Simulation summary

the Σ7 (111) twist grain boundary in fcc Al was studied in r2SCAN (remark: not checked against measurements), where its ideal fracture energy referenced to plain, relaxed crystal surfaces equals 1.59 J/m^2 and its perfect-crystal cleavage energy for the planes of the boundary equals 1.91 J/m^2.

the [11̄0] asymmetric tilt Σ3 (331)/(5 5 11) GB of Si (diamond structure) was studied in r2SCAN (remark: not checked against measurements), where its ideal fracture energy referenced to plain, relaxed crystal surfaces equals 3.01 J/m^2 and its perfect-crystal cleavage energy for the planes of the boundary equals 3.42 J/m^2.

the Σ73 (1 1 12)[1-10] symmetric tilt grain boundary in bcc Ta was studied in r2SCAN (remark: not checked against measurements), where its ideal fracture energy referenced to plain, relaxed crystal surfaces equals 4.63 J/m^2 and its perfect-crystal cleavage energy for the planes of the boundary equals 5.59 J/m^2.

Within r2SCAN, the Σ49 (853)[-111] symmetric tilt grain boundary in bcc W (remark: not checked against measurements) is found to have an ideal fracture energy referenced to plain, relaxed crystal surfaces of 5.16 J/m^2 and a perfect-crystal cleavage energy for the planes of the boundary of 7.64 J/m^2.